Computed values

Formula  Space group  Case  measured  Functional  Remark  Result
GaSb  -  +1.5% [110]/[001] shear strain  unstrained GaSb (zincblende, F-43m): band gap = 0.67 eV (300 K)  HSE06  -  calculated band gap 0.71 eV
rhombohedral LaAgNiZn  R3m  -  -  vdW-DF3-opt1  -  density of states within about 0.2 eV of the Fermi level 0.618 states/eV per atom; mean Fermi velocity 4.471 10⁵ m/s
hexagonal K3P  P63/mmc  -  -  LDA  -  formation energy -0.29 eV/atom
half-Heusler MgPtSb  F-43m  under biaxial strain of +1% in the (110) plane  -  vdW-DF-cx  -  lowest optical phonon at the zone centre (negative if imaginary) 130.7 cm⁻¹
Ca2SnSe2S  Imm2  +1.5% biaxial strain in the (001) plane  -  r2SCAN  -  longest distance from Sn to its first shell of neighbours 3.036 Å; strain normal to the (001) plane -0.958 %
cubic NaLi3HfS4  P-43m  -  -  PBEsol  -  formation energy -1.34 eV/atom
tetragonal TiRhAg2  I4/mmm  pressurized to 4.5 GPa  -  rev-vdW-DF2  without LO-TO splitting  highest zone-center phonon 240 cm-1
cubic ordered ScAl0.5Ga0.5  Fm-3m  -  -  LDA  -  volume 17.8 Å³/atom